Computed values

tantalum tungsten rhenium selenide (TaW2ReSe8) in Pmm2, Cr substitutional on W (site 1 of 2), site fraction 1/4 by PBE+D3(BJ) -> density of states within about 0.4 eV of the Fermi energy 0.362 states/eV per atom, spin polarization near the Fermi level -9.80 %, total magnetic moment per cell 1.101 μ_B, highest spin moment of any atom 1.011 μ_B